Simulation summary

bare Mo(110) versus dried amorphous SiO2, with strained, exposed Si and 1.4 free OH per nm², initial uptake of MoCl5 after the inhibitor (dimethylamino)trimethylsilane (100 Pa; a layer with a one-molecule gap in each cell wherever it stays, which leaves dried SiO2 with none), precursor at 10 Pa by transition-state theory on r2SCAN+rVV10 (no better than guessing on published processes) (remark: this method missed its lab check on sticking probabilities; first steps on ideal surfaces, not a film's selectivity; one patch of a glass that a learned potential made; the slab has a lower form; this approach missed its lab check on selectivity; uptake on Mo(110) may be too high; uptake on dried SiO2 may be too high) => log10 of the uptake rate on Mo(110) over that on dried SiO2 (250 °C) 0.0, log10 of the uptake rate on Mo(110) over that on dried SiO2 (400 °C) 0.0, log10 of the uptake rate on Mo(110) over that on dried SiO2 (550 °C) 0.0